Calculated properties

According to HSE06-D3(BJ)//r2SCAN+rVV10, the reaction Mn* + 2 Cl* + TMEDA(g) → Mn vacancy + MnCl2(TMEDA)(g) (TMEDA = tetramethylethylenediamine) at a top Mn atom (originally bonded to 5 Cl) on MnCl2(10-14) surface (in-plane supercell area: 1.58 nm2) (remark: not checked against measurements) has an energy of the overall reaction per atom removed of 0.99 eV.
According to r2SCAN+rVV10, the reaction Zn* + 2 Cl* + N2H4(g) → Zn vacancy + ZnCl2(N2H4)(g) at a top Zn atom (originally bonded to 4 Cl) on (100) face of ZnCl2 in the δ phase (in-plane supercell area: 1.82 nm2) (remark: not checked against measurements) has an energy of the overall reaction per atom removed of 1.49 eV.
At the rev-vdW-DF2//r2SCAN+rVV10 level, the etch reaction ZrO2(s) + 4 HCOOH(g) → Zr(HCOO)4(g) + 2 H2O(g) of ZrO2 (bulk) (P21/c) (remark: only r2SCAN+rVV10 has a lab check's verdict) shows an energy of the overall reaction per atom removed of 0.65 eV.
According to rev-vdW-DF2//r2SCAN+rVV10, the reaction La* + 3 F* + SiCl4(g) → La vacancy + LaF2Cl(g) + SiFCl3(g) at a top La atom (originally bonded to 9 F) on LaF3(0001) surface (in-plane supercell area: 1.33 nm2) (remark: r2SCAN+rVV10 missed its lab check on which materials etch) has an energy of the overall reaction per atom removed of 4.91 eV.
At the RPBE//r2SCAN+rVV10 level, the etch reaction 1/2 Ga2O3(s) + 3 HCl(g) + CO(g) → GaCl3(CO)(g) + 1.5 H2O(g) of Ga2O3 (bulk) (C2/m) (remark: only r2SCAN+rVV10 has a lab check's verdict) shows an energy of the overall reaction per atom removed of -1.17 eV.
According to rev-vdW-DF2//r2SCAN+rVV10, the etch reaction AlF3(s) + 2 Hdmae(g) → AlF(dmae)2(g) + 2 HF(g) (dmae = 2-dimethylaminoethoxide) of AlF3 (bulk) (R-3c) (remark: only r2SCAN+rVV10 has a lab check's verdict) has an energy of the overall reaction per atom removed of 1.96 eV.
At the ωB97M-V//r2SCAN+rVV10 level, the reaction Zr* + 4 F* + 2 Hacac(g) → Zr vacancy + ZrF2(acac)2(g) + 2 HF(g) at a top Zr atom (originally bonded to 6 F) on non-crystalline ZrF4 (in-plane supercell area: 1.39 nm2) (remark: r2SCAN+rVV10 missed its lab check on which materials etch; one site of one small amorphous model) shows an energy of the overall reaction per atom removed of 2.37 eV.
According to rev-vdW-DF2//r2SCAN+rVV10, the reaction Ga* + 3 F* + 3 CH4(g) → Ga vacancy + Ga(CH3)3(g) + 3 HF(g) at a top Ga atom (originally bonded to 6 F) on GaF3(01-12) (6-fold coordinated site) (in-plane supercell area: 2.01 nm2) (remark: r2SCAN+rVV10 missed its lab check on which materials etch) has an energy of the overall reaction per atom removed of 6.46 eV.